Computed values

Zr2FeSi2 (zirconium iron silicide) (space group P4/mbm), (100) face, 9.2-Å-thick slab; BEEF-vdW; WF: 3.92 eV
westerveldite (FeAs); DFT-r2SCAN (remark: not the ground state); density of states N(E) averaged over approximately EF ± 0.2 eV: 0.669 states/eV per atom; spin polarisation of the electronic states near the Fermi level: -32.19 %; largest atomic spin magnetic moment: 1.024 Bohr magnetons [experiment: ordered moment = 0.5 μB (MnP type, for Fe, double helix magnetic order)]
intermetallic Sc4Pt2PdAg (space group R-3m), neutral Sc-site vacancy (V_Sc) (8-fold site), 32-atom simulation cell, with respect to the elemental phases; r²SCAN+D3(BJ)-ATM; E_form: 2.11 eV
MgCN2 (space group I-42d), (110) face, 9.5-Å-thick slab; MS1 (remark: doubtful: it includes the strain energy of another functional's geometry); γ_surf: 0.41 J m⁻²
HgAs2 (mercury arsenide) (space group P-3m1), (11-20) face, 11.1-Å-thick slab; optB88-vdW (remark: doubtful); WF: 4.30 eV
intermetallic La2Ni3IrSn4 (space group P-4m2); BEEF-vdW; density of states N(E) averaged over approximately EF ± 0.4 eV: 0.678 states/eV per atom
intermetallic Sr2Cu2Zn (space group Immm); DFT-PBEsol; cell volume per atom: 23.6 Å³ per atom
NiAs-type NbS, (10-10) face, 11.3-Å-thick slab; mBEEF; density of states N(E) averaged over approximately EF ± 0.2 eV: 0.548 states/eV per atom
intermetallic MgScPt (space group P31m), Pd-on-Pt substitution (Pd_Pt) (next to 6 Mg and 3 Sc), 1 out of 18; DFT-PBEsol; density of states N(E) averaged over approximately EF ± 0.4 eV: 0.769 states/eV per atom
Ti2SnN (titanium tin nitride) (space group R3m); DFT-PBEsol; cell volume per atom: 14.0 Å³ per atom
PtPdSi4 (space group R-3m); DFT-r2SCAN; calculated energy gap: 0.00 eV
intermetallic PdNi3Au3In3 (space group P3m1), neutral Ni-site vacancy (V_Ni) (next to 5 Au, 3 In and 3 Ni), 30-site supercell; optB88-vdW; density of states N(E) averaged over approximately EF ± 0.4 eV: 0.549 states/eV per atom
intermetallic TaCo6Al5 (space group Cmmm), neutral Al-site vacancy (V_Al) (site 3 of 3), 36-atom simulation cell, with respect to the elemental phases; DFT-HSE06 (remark: doubtful: it includes the strain energy of another functional's geometry); E_form: 3.82 eV
Zr2TiGeO8 (space group C222), neutral native Ti interstitial (Ti_i), 48-atom simulation cell, with respect to the elemental phases; DFT-HSE06 (remark: doubtful: it includes the strain energy of another functional's geometry); E_form: 0.59 eV
Co3GaAl3 (space group R-3m), neutral Ga-on-Co antisite, 28-atom cell; DFT-r2SCAN; density of states N(E) averaged over approximately EF ± 0.4 eV: 0.412 states/eV per atom; spin polarisation of the electronic states near the Fermi level: 10.36 %; net spin magnetization integrated over the cell: 4.564 Bohr magnetons; largest atomic spin magnetic moment: 0.511 Bohr magnetons
CaScSe2 (space group R-3m); mBEEF (remark: doubtful: it includes the strain energy of another functional's geometry); formation enthalpy: -1.88 eV per atom
NaInP (sodium indium phosphide) (space group C2/m); DFT-r2SCAN; lattice constant a: 10.29 Å; unit-cell parameter b: 4.119 Å; c-axis lattice parameter: 7.276 Å
intermetallic NbPd9Ag2 (space group P4/mmm); DFT-r2SCAN; density of states N(E) averaged over approximately EF ± 0.4 eV: 0.758 states/eV per atom
intermetallic BaMn2Bi2 (space group I4/mmm), (101) face, 4.3-Å-thick slab; DFT-PBEsol (remark: not the ground state); γ_surf: 0.63 J m⁻²
Ag3AuSe2 (space group I4132), P substituting for Se, 1 in 8; DFT-PBEsol; substitutional energy: 0.70 eV
Cr3N2, (0001) film, about 7 Å thick; DFT-HSE06; density of states N(E) averaged over approximately EF ± 0.2 eV: 0.560 states/eV per atom
CdO (space group P3m1), In substituting for Cd (site 2 of 6), 1 in 24; BEEF-vdW (remark: doubtful: it includes the strain energy of another functional's geometry); substitutional energy: -1.22 eV
Y3RhGa3Si2 (yttrium rhodium gallium silicide) (space group P-62m); DFT-r2SCAN; lattice constant a: 6.869 Å; c-axis lattice parameter: 4.199 Å; mass density: 6.146 g cm⁻³; mean nearest-neighbour distance: 2.723 Å; minimum interatomic distance: 2.656 Å
InHf3Zr2N4 (indium hafnium zirconium nitride) (space group Cm); DFT-r2SCAN; mean interatomic distance between hafnium and its 3 nearest neighbouring atoms: 2.243 Å; mean interatomic distance between zirconium and its 3 nearest neighbouring atoms: 2.310 Å